Calculated properties

Task: estimate the PBE+D3(BJ) result for orthorhombic NbW3S8 (Pmm2, orthorhombic) (+0.5% (010) biaxial strain).
Answer: cell volume per atom 18 Å³/atom